DFT results

r2SCAN+rVV10 predicts that calcium palladium oxide (Ca$_2$Pd$_3$O$_8$) (space group C2/m, no. 12) has a volumetric mass density of 5.35 g/cm³, a decomposition energy (negative if stable) of 11 meV per atom and a cohesive energy of the solid of 4.59 eV/atom. r²SCAN gives magnesium mercury telluride (MgHg$_4$Te$_5$) (space group I$\bar{4}$m2, no. 119) a volumetric mass density of 6.92 g/cm³, a decomposition energy (negative if stable) of 6 meV per atom and a cohesive energy of the solid of 1.86 eV/atom. r²SCAN gives alpha-SrCN$_2$ a volumetric mass density of 3.18 g/cm³, a decomposition energy (negative if stable) of -416 meV per atom and a cohesive energy of the solid of 5.73 eV/atom. rev-vdW-DF2 gives gallium aluminum nitride (Ga$_2$AlN$_3$) (space group Imm2, no. 44) a volumetric mass density of 5.12 g/cm³ and a decomposition energy (negative if stable) of 10 meV per atom. r²SCAN gives NaBC$_4$N$_4$ (space group Fd$\bar{3}$m, no. 227) a volumetric mass density of 1.12 g/cm³, a decomposition energy (negative if stable) of 437 meV per atom and a cohesive energy of the solid of 5.68 eV/atom. As measured, it has a density of 1.15 g/cm³ (cubic, single crystal, calculated from X-ray cell). r²SCAN gives calcium lead titanium oxide (CaPbTi$_2$O$_6$) (space group Pmc2$_1$, no. 26) a volumetric mass density of 6.14 g/cm³, a decomposition energy (negative if stable) of 21 meV per atom and a cohesive energy of the solid of 6.11 eV/atom. r²SCAN gives uranium hafnium nitride (UHf$_4$N$_5$) (space group R$\bar{3}$m, no. 166) a volumetric mass density of 13.94 g/cm³, a decomposition energy (negative if stable) of 14 meV per atom, a cohesive energy of the solid of 7.34 eV/atom and a density of states at the Fermi energy of 0.35 per eV per atom. r2SCAN+rVV10 gives magnesium cadmium telluride (Mg$_4$CdTe$_5$) (space group P3m1, no. 156) a volumetric mass density of 4.18 g/cm³, a decomposition energy (negative if stable) of 1 meV per atom and a cohesive energy of the solid of 3.04 eV/atom. r²SCAN predicts that Mg$_2$Ge$_2$As$_3$P (space group C2, no. 5) has a volumetric mass density of 3.89 g/cm³, a decomposition energy (negative if stable) of 12 meV per atom and a cohesive energy of the solid of 3.26 eV/atom. r²SCAN gives Zn$_2$TeS (space group Cm, no. 8) a volumetric mass density of 5.08 g/cm³, a decomposition energy (negative if stable) of 50 meV per atom and a cohesive energy of the solid of 2.77 eV/atom. r²SCAN predicts that TaSiAs (space group P4/nmm, no. 129) has a volumetric mass density of 9.76 g/cm³, a decomposition energy (negative if stable) of -49 meV per atom and a density of states at the Fermi energy of 0.24 per eV per atom. r²SCAN predicts that calcium copper germanide (CaCu$_3$Ge$_2$) (space group P6/mmm, no. 191) has a volumetric mass density of 6.40 g/cm³, a cohesive energy of the solid of 3.76 eV/atom and a density of states at the Fermi energy of 0.437 per eV per atom. rev-vdW-DF2 predicts that NbMoS4 (space group Pm) has a volumetric mass density of 4.78 g/cm³, a decomposition energy (negative if stable) of 9 meV per atom and a density of states at the Fermi energy of 0.46 per eV per atom. r²SCAN predicts that intermetallic Y$_3$Cu$_2$Ga$_9$ (space group Immm, no. 71) has a volumetric mass density of 6.80 g/cm³, a decomposition energy (negative if stable) of 17 meV per atom, a cohesive energy of the solid of 3.80 eV/atom and a density of states at the Fermi energy of 0.38 per eV per atom. r2SCAN+rVV10 gives terbium dysprosium telluride (Tb$_3$Dy$_2$Te$_6$) (space group C2/m, no. 12) a volumetric mass density of 7.66 g/cm³, a decomposition energy (negative if stable) of 0 meV per atom and a density of states at the Fermi energy of 0.42 per eV per atom. r²SCAN predicts that intermetallic Ta$_4$MoMn (space group P4/mmm, no. 123) has a volumetric mass density of 14.85 g/cm³, a decomposition energy (negative if stable) of 23 meV per atom, a cohesive energy of the solid of 6.88 eV/atom and a density of states at the Fermi energy of 0.56 per eV per atom. r²SCAN predicts that AlSiCN (space group Pmn2$_1$, no. 31) has a volumetric mass density of 3.24 g/cm³, a decomposition energy (negative if stable) of 54 meV per atom and a cohesive energy of the solid of 6.08 eV/atom. OFR2 gives CoSn2 (space group I4/mcm) a volumetric mass density of 9.22 g/cm³ and a density of states at the Fermi energy of 0.49 per eV per atom. r²SCAN gives intermetallic Zr$_2$Mn$_3$Ni (space group R$\bar{3}$m, no. 166) a volumetric mass density of 7.03 g/cm³, a decomposition energy (negative if stable) of 0 meV per atom, a cohesive energy of the solid of 4.53 eV/atom and a density of states at the Fermi energy of 0.55 per eV per atom. r²SCAN gives TaLiTeO$_6$ (space group R3, no. 146) a volumetric mass density of 6.73 g/cm³, a decomposition energy (negative if stable) of -19 meV per atom and a cohesive energy of the solid of 5.28 eV/atom. r²SCAN predicts that intermetallic ScZrBi (space group I4/mmm, no. 139) has a volumetric mass density of 7.87 g/cm³, a decomposition energy (negative if stable) of 14 meV per atom, a cohesive energy of the solid of 4.57 eV/atom and a density of states at the Fermi energy of 1.07 per eV per atom. r²SCAN gives Tl3Ca4O9 (space group C2/m) a volumetric mass density of 6.82 g/cm³, a decomposition energy (negative if stable) of 52 meV per atom, a cohesive energy of the solid of 4.45 eV/atom and a density of states at the Fermi energy of 0.27 per eV per atom. r2SCAN+U predicts that NiCaAs$_2$O$_7$ (space group P2$_1$/c, no. 14) has a volumetric mass density of 4.20 g/cm³ and a decomposition energy (negative if stable) of 19 meV per atom. r2SCAN+rVV10 predicts that scandium rhodium phosphide (Sc$_2$Rh$_5$P$_2$) (space group P4/mmm, no. 123) has a volumetric mass density of 8.34 g/cm³, a decomposition energy (negative if stable) of 17 meV per atom, a cohesive energy of the solid of 5.99 eV/atom and a density of states at the Fermi energy of 0.39 per eV per atom.